Calculated properties

formula & symmetry & system & method & lowest zone-center optical phonon frequency (negative if imaginary) [cm^-1] \\
\hline
Cr$_{2}$Ti & Fd$\bar{3}$m & shear strain of +2.25% between the [001] and [110] directions & hybrid DFT (HSE06) & 241.3 \\
HgSTe$_{4}$Zn$_{4}$ & R3m & uniaxial [1$\bar{1}$00] strain of -0.5% & DFT-PBEsol & 19.42 \\